According to r²SCAN, missing oxygen atom in amorphous Ga-Zn oxide with an Ga-to-Zn atomic ratio of 2:1 (EF at the CBM, referenced to ½O₂) (remark: a learned potential made the glass; not checked against measurements) has a spread (σ) between samples of the lowest formation energy plus long-range migration barrier, charge +2 of 0.13 eV.
According to HSE, oxygen vacancy in low-density amorphous InGaZnO₄ (5.53 g/cm³) (EF at the CBM, referenced to ½O₂) (remark: a learned potential made the glass; not checked against measurements) has a spread (σ) between samples of the lowest formation energy plus long-range migration barrier, charge +2 of 0.15 eV.
According to DD-PBE0, H_i defect in amorphous In-Ga-Zn oxide, cation ratio In:Ga:Zn = 1:4:1 (EF at the CBM, referenced to ½H₂) (remark: a learned potential made the glass; the activation energy is too high, to judge by measurements) has a spread (σ) between samples of the lowest formation energy plus long-range migration barrier, charge +1 of 0.15 eV.
At the HSE06 (relaxed in HSE06) level, interstitial hydrogen in amorphous indium zinc oxide (In:Zn = 2:1) (EF at the CBM, referenced to ½H₂) (remark: a learned potential made the glass; the activation energy is too high, to judge by measurements) shows a spread (σ) between samples of the lowest formation energy plus long-range migration barrier, charge +1 of 0.06 eV.
At the HISS level, O vacancy in amorphous In–Ga–Zn–O with a cation ratio In:Ga:Zn of 2:1:1 (EF at the CBM, referenced to ½O₂) (remark: a learned potential made the glass; not checked against measurements) shows a spread (σ) between samples of the lowest formation energy plus long-range migration barrier, charge +2 of 0.30 eV.
At the DD-PBE0 level, missing oxygen atom in amorphous In-Zn oxide with an In-to-Zn atomic ratio of 1:3 (EF at the CBM, referenced to ½O₂) (remark: a learned potential made the glass; not checked against measurements) shows a spread (σ) between samples of the lowest formation energy plus long-range migration barrier, charge +2 of 0.31 eV.
At the DD-PBE0 level, O vacancy in amorphous In–Ga–Zn–O with a cation ratio In:Ga:Zn of 2:1:3 (EF at the CBM, referenced to ½O₂) (remark: a learned potential made the glass; not checked against measurements) shows a spread (σ) between samples of the lowest formation energy plus long-range migration barrier, charge +2 of 0.33 eV.
At the HISS level, interstitial hydrogen in amorphous indium zinc oxide (In:Zn = 5:1) (EF at the CBM, referenced to ½H₂) (remark: a learned potential made the glass; the activation energy is too high, to judge by measurements) shows a spread (σ) between samples of the lowest formation energy plus long-range migration barrier, charge +1 of 0.14 eV.
At the HSE level, H_i defect in amorphous In-Ga-Zn oxide, cation ratio In:Ga:Zn = 2:1:2 (EF at the CBM, referenced to ½H₂) (remark: a learned potential made the glass; the activation energy is too high, to judge by measurements) shows a spread (σ) between samples of the lowest formation energy plus long-range migration barrier, charge +1 of 0.13 eV.
At the HSE level, missing oxygen atom in amorphous Ga-Zn oxide with an Ga-to-Zn atomic ratio of 1:5 (EF at the CBM, referenced to ½O₂) (remark: a learned potential made the glass; not checked against measurements) shows a spread (σ) between samples of the lowest formation energy plus long-range migration barrier, charge +2 of 0.34 eV.
According to r²SCAN, interstitial H in amorphous In2O3 (Fermi level at the conduction band minimum, against ½H2) (remark: a learned potential made the glass; the activation energy is too high, to judge by measurements) has a spread (σ) between samples of the lowest formation energy plus long-range migration barrier, charge +1 of 0.10 eV.
At the DD-PBE0 level, O vacancy in amorphous In–Ga–Zn–O with a cation ratio In:Ga:Zn of 4:1:1 (EF at the CBM, referenced to ½O₂) (remark: a learned potential made the glass; not checked against measurements) shows a spread (σ) between samples of the lowest formation energy plus long-range migration barrier, charge +2 of 0.32 eV.
At the HSE06 (relaxed in HSE06) level, interstitial H in amorphous In-Ga oxide (In:Ga = 3:1) (Fermi level at the conduction band minimum, against ½H2) (remark: a learned potential made the glass; the activation energy is too high, to judge by measurements) shows a spread (σ) between samples of the lowest formation energy plus long-range migration barrier, charge +1 of 0.08 eV.
At the HSE level, O vacancy in amorphous In–Ga–Zn–O with a cation ratio In:Ga:Zn of 1:2:1 (EF at the CBM, referenced to ½O₂) (remark: a learned potential made the glass; not checked against measurements) shows a spread (σ) between samples of the lowest formation energy plus long-range migration barrier, charge +2 of 0.33 eV.
According to DD-PBE0, H_i defect in amorphous In-Ga-Zn oxide, cation ratio In:Ga:Zn = 10:1:1 (EF at the CBM, referenced to ½H₂) (remark: a learned potential made the glass; the activation energy is too high, to judge by measurements) has a spread (σ) between samples of the lowest formation energy plus long-range migration barrier, charge +1 of 0.08 eV.
At the HSE06 (relaxed in HSE06) level, missing oxygen atom in amorphous In-Zn oxide with an In-to-Zn atomic ratio of 1:2 (EF at the CBM, referenced to ½O₂) (remark: a learned potential made the glass; not checked against measurements) shows a spread (σ) between samples of the lowest formation energy plus long-range migration barrier, charge +2 of 0.33 eV.
According to HISS, an O vacancy in amorphous In-Ga-Zn oxide (In:Ga:Zn = 3:1:2) (Fermi level at the conduction band minimum, against ½O2) (remark: a learned potential made the glass; not checked against measurements) has a spread (σ) between samples of the lowest formation energy plus long-range migration barrier, charge +2 of 0.27 eV.
At the DD-PBE0 level, interstitial H in amorphous In-Ga-Zn oxide (In:Ga:Zn = 3:1:1) (Fermi level at the conduction band minimum, against ½H2) (remark: a learned potential made the glass; the activation energy is too high, to judge by measurements) shows a spread (σ) between samples of the lowest formation energy plus long-range migration barrier, charge +1 of 0.13 eV.
According to HSE06 (relaxed in HSE06), an O vacancy in amorphous In-Ga-Zn oxide (In:Ga:Zn = 5:1:6) (Fermi level at the conduction band minimum, against ½O2) (remark: a learned potential made the glass; not checked against measurements) has a spread (σ) between samples of the lowest formation energy plus long-range migration barrier, charge +2 of 0.30 eV.
At the HSE06 (relaxed in HSE06) level, H_i defect in amorphous In-Ga-Zn oxide, cation ratio In:Ga:Zn = 1:3:6 (EF at the CBM, referenced to ½H₂) (remark: a learned potential made the glass; the activation energy is too high, to judge by measurements) shows a spread (σ) between samples of the lowest formation energy plus long-range migration barrier, charge +1 of 0.07 eV.
At the HSE06 (relaxed in HSE06) level, missing oxygen atom in amorphous Ga-Zn oxide with an Ga-to-Zn atomic ratio of 1:2 (EF at the CBM, referenced to ½O₂) (remark: a learned potential made the glass; not checked against measurements) shows a spread (σ) between samples of the lowest formation energy plus long-range migration barrier, charge +2 of 0.15 eV.
According to HSE, H_i defect in amorphous In-Ga-Zn oxide, cation ratio In:Ga:Zn = 1:1:4 (EF at the CBM, referenced to ½H₂) (remark: a learned potential made the glass; the activation energy is too high, to judge by measurements) has a spread (σ) between samples of the lowest formation energy plus long-range migration barrier, charge +1 of 0.11 eV.
According to HSE06 (relaxed in HSE06), missing oxygen atom in amorphous In-Ga oxide with an In-to-Ga atomic ratio of 1:1 (EF at the CBM, referenced to ½O₂) (remark: a learned potential made the glass; not checked against measurements) has a spread (σ) between samples of the lowest formation energy plus long-range migration barrier, charge +2 of 0.24 eV.
At the r²SCAN level, H_i defect in amorphous In-Ga-Zn oxide, cation ratio In:Ga:Zn = 5:1:3 (EF at the CBM, referenced to ½H₂) (remark: a learned potential made the glass; the activation energy is too high, to judge by measurements) shows a spread (σ) between samples of the lowest formation energy plus long-range migration barrier, charge +1 of 0.07 eV.
According to HISS, oxygen vacancy in amorphous Ga₂O₃ (EF at the CBM, referenced to ½O₂) (remark: a learned potential made the glass; not checked against measurements) has a spread (σ) between samples of the lowest formation energy plus long-range migration barrier, charge +2 of 0.29 eV.
According to HSE, missing oxygen atom in amorphous In-Zn oxide with an In-to-Zn atomic ratio of 1:1 (EF at the CBM, referenced to ½O₂) (remark: a learned potential made the glass; not checked against measurements) has a spread (σ) between samples of the lowest formation energy plus long-range migration barrier, charge +2 of 0.27 eV.
At the r²SCAN level, an O vacancy in amorphous In-Ga-Zn oxide (In:Ga:Zn = 3:2:1) (Fermi level at the conduction band minimum, against ½O2) (remark: a learned potential made the glass; not checked against measurements) shows a spread (σ) between samples of the lowest formation energy plus long-range migration barrier, charge +2 of 0.23 eV.
At the r²SCAN level, O vacancy in amorphous In–Ga–Zn–O with a cation ratio In:Ga:Zn of 1:1:2 (EF at the CBM, referenced to ½O₂) (remark: a learned potential made the glass; not checked against measurements) shows a spread (σ) between samples of the lowest formation energy plus long-range migration barrier, charge +2 of 0.21 eV.